Simulation summary

Cl in dilute solid solution in rhombohedral Hf5Al2C3 (R-3m, rhombohedral) was studied in DFT-r2SCAN, where its solution energy of Cl on the C site equals -0.09 eV, its enthalpy of solution of Cl substituting for C at the solubility limit equals 2.81 eV and its volume change per Cl atom substituting for C equals 5.2 Å^3. Cl in dilute solid solution in monoclinic TaNb2C3 (C2/m, monoclinic) was studied in DFT-r2SCAN, where its solution energy of Cl on the C site equals 2.04 eV, its enthalpy of solution of Cl substituting for C at the solubility limit equals 3.77 eV and its volume change per Cl atom substituting for C equals 12.3 Å^3. A dilute Cl solute in Ti2GaC MAX phase (P63/mmc) was studied in DFT-r2SCAN, where its solution energy of Cl on the C site equals -0.38 eV, its enthalpy of solution of Cl substituting for C at the solubility limit equals 2.26 eV and its volume change per Cl atom substituting for C equals 7.0 Å^3. Cl in dilute solid solution in monoclinic TiNb2C3 (C2/m, monoclinic) was studied in DFT-r2SCAN, where its solution energy of Cl on the C site equals 1.22 eV, its enthalpy of solution of Cl substituting for C at the solubility limit equals 3.17 eV and its volume change per Cl atom substituting for C equals 11.8 Å^3. Cl in dilute solid solution in V4AlC3 MAX phase was studied in DFT-r2SCAN, where its solution energy of Cl on the C site equals 2.40 eV, its enthalpy of solution of Cl substituting for C at the solubility limit equals 4.71 eV and its volume change per Cl atom substituting for C equals 12.1 Å^3. Cl in dilute solid solution in hexagonal Ti2SiC (P6_3/mmc, hexagonal) was studied in DFT-r2SCAN, where its solution energy of Cl on the C site equals 0.98 eV, its enthalpy of solution of Cl substituting for C at the solubility limit equals 3.46 eV and its volume change per Cl atom substituting for C equals 8.2 Å^3.